* chd adsorbed on Ru(0001) precovered with 3.1 Me-amd per nm², 1.59 nm² cell, Me-amd: N,N'-dimethylacetamidinate, chd: 1,3-cyclohexadiene: r2SCAN+rVV10//rev-vdW-DF2 (remark: the same calculation in rev-vdW-DF2 missed its lab check on clean surfaces) E_ads (negative if bound) -0.49 eV
* Rh(acac)(cod) adsorbed on Rh(211) precovered with 1.1 acac per nm², 1.78 nm² cell, acac: acetylacetonate, cod: 1,5-cyclooctadiene: RPBE//rev-vdW-DF2 (remark: the same calculation in rev-vdW-DF2 missed its lab check on clean surfaces) E_ads (negative if bound) 0.33 eV, change in adsorption energy relative to the clean surface (positive = weaker binding) 0.49 eV
* N2O on GaN(0001) terminated by a 3:1 mix of OH and H2O on the top Ga atoms, non-dissociative adsorption, θ = 0.95 nm⁻²: r2SCAN+rVV10 (remark: not checked against measurements; the slab has an unscreened polarization field; the surface is metastable, as it has a lower form) adsorption energy E_ads (negative = exothermic) -0.28 eV
* H2 coadsorbed with acac on Mo(110) (acac preadsorbed at 2.3 nm⁻²), 1.75 nm² cell, acac: acetylacetonate: optB88-vdW//rev-vdW-DF2 (remark: the same calculation in rev-vdW-DF2 missed its lab check on clean surfaces; the layer has a lower arrangement that the search missed) E_ads (negative if bound) -0.23 eV
* Ir(MeCp)(chd) adsorbed on Ir(211) precovered with 7.7 O per nm², 1.82 nm² cell, chd: 1,3-cyclohexadiene: rev-vdW-DF2 (remark: this method missed its lab check on clean surfaces; an adsorbate's ring lies on the surface, and has nearly left its metal; an adsorbed state may be short-lived) E_ads (negative if bound) -2.33 eV
* HNMe2 adsorbed on Ge(111), with one H on each top Ge atom, non-dissociative adsorption, θ = 0.80 nm⁻²: HSE06-D3//r2SCAN+rVV10 (remark: not checked against measurements) adsorption energy E_ads (negative = exothermic) -0.32 eV
* aniline adsorbed on β-Si3N4(0001) with 6.0 Cl and 6.0 NH per nm², non-dissociative adsorption, θ = 0.67 nm⁻²: ωB97M-V//r2SCAN+rVV10 (remark: not checked against measurements) adsorption energy E_ads (negative = exothermic) -0.45 eV
* Al(CH3)2Cl_ad on the NiAl(110) facet terminated by both Al and Ni and already bearing PF3 at a surface density of 3.2 nm⁻², lateral cell area: 0.94 nm²: rev-vdW-DF2 (remark: this method missed its lab check on clean surfaces; it may split as it lands) E_ads (negative if bound) -0.81 eV, change in adsorption energy relative to the clean surface (positive = weaker binding) 0.35 eV